Computed values

BaSrIn2Sn2 [P63/mmc, No. 194]
functional: r2SCAN meta-GGA
number of electrons in occupied 5s states per Sn atom: 1.4
tin 5s band centre (filled states only, Fermi level at zero): -7.50 eV
number of electrons in occupied 5p states per Sn atom: 3.3
tin 5p band centre (filled states only, Fermi level at zero): -2.24 eV

Sr2NiPuO6 [P21/c, No. 14]
functional: r2SCAN+U
number of electrons in occupied 2p states per O atom: 4.9
mean energy of the filled oxygen 2p states measured from the valence band edge: -2.86 eV